With r²SCAN+rVV10, we obtain for Mn2As2Se5S3 (space group P1) a volume of 21.2 Å³ per atom.

Calculations on a Lu substitutional on Mg (Lu_Mg) (4-fold site) in hexagonal Mo₃Mg₂O₈ (space group P6₃mc, no. 186) (1 in 4) with PBEsol (remark: doubtful: the cell isn't fully relaxed) yield a density of states within about 0.4 eV of the Fermi level of 0.194 states/eV per atom.

With HSE06, we obtain for trigonal Rh₂Ir₇(112̄0) (space group P3̄1m, no. 162) (4.7 Å film) a density of states within about 0.2 eV of the Fermi level of 0.863 states/eV per atom.

Calculations on a P substitutional on O (P_O) (site 1 of 2) in Rh2O3(II)-type Fe₂O₃ (1 in 24) with HSE06 yield a largest spin moment on one atom of 4.247 μB.

With PBEsol, we obtain for tetragonal NiPt₅GeSi₂ (space group I4̄m2, no. 119) a lowest optical phonon at the zone centre (negative if imaginary) of 61.96 cm⁻¹.

Calculations on tetragonal Au₄Er(110) (space group I4/m, no. 87) (4.7 Å film) with BEEF-vdW yield a density of states within about 0.2 eV of the Fermi level of 1.635 states/eV per atom, a spin polarisation near the Fermi level of -83.02 % and a largest spin moment on one atom of 2.486 μB.

With HSE06, we obtain for monoclinic Sn₂Au₂Sr₃(001) (space group C2/m, no. 12) (7.6 Å film) a work function of 3.19 eV.

With rev-vdW-DF2, we obtain for rhombohedral Ag₂Pt₃ (space group R3̄m, no. 166) (remark: doubtful: it includes the strain energy of another functional's geometry) a formation energy of -0.01 eV per atom.

With PBEsol, we obtain for a Rh substitutional on Fe (Rh_Fe) in cubic perovskite FeSrO₃ (space group Pm3̄m, no. 221) (25% Rh) a density of states within about 0.4 eV of the Fermi level of 0.375 states/eV per atom, a spin polarisation near the Fermi level of 16.34 %, a net spin moment of the cell of 11.13 μB and a largest spin moment on one atom of 2.614 μB.

Calculations on orthorhombic TiBr₂I (space group Ama2, no. 40) with MS2 (remark: doubtful) yield a spin polarisation near the Fermi level of 23.81 %.

With HSE06, we obtain for Ge2SeTe (space group Cm) a shortest distance between two atoms of 2.631 Å.

With PBEsol, we obtain for a neutral Sn-site vacancy (V_Sn) in cubic HgSnCs₂Br₆ (space group Fm3̄m, no. 225) (40-atom cell) a largest spin moment on one atom of 0.000 μB.

With r2SCAN, we obtain for monoclinic ZrHf₄C₂N₃(110) (space group C2/m, no. 12) (9.1 Å film) a work function of 3.88 eV.

With OFR2, we obtain for P substituting for O (5-fold site) in Li3TaO4 (space group P2/c) (1 in 16) (remark: doubtful) a net spin moment of the cell of 1 μB.

With r²SCAN+rVV10+SOC, we obtain for rhombohedral W₃Ti(0001) (space group R3̄m, no. 166) (5.5 Å film) a work function of 4.04 eV.

Calculations on rhombohedral ordered Ba₀.₅Ca₀.₅ (space group R3̄m, no. 166) with SG4 yield a density of states within about 0.4 eV of the Fermi level of 1.502 states/eV per atom.